Computed values

Within r²SCAN, Al4As3Sb (R3m) is found to have a calculated band gap of 0.9 eV.
MgCd2Ni2O5 (Cm) was studied in HSE06, where its energy of formation equals -1.3 eV/atom.
Within PBEsol, NaCa2Ga4 (Immm) (-0.75% biaxial strain in the (100) plane) (remark: doubtful) is found to have an energy relative to the unstrained cell of 0.780 meV/atom.
Nb3Al2Mo4 (P-3m1) (-4.5% uniaxial strain along [1-100]) was studied in TASK, where its density of states within about 0.2 eV of the Fermi level equals 0.533 states/eV per atom.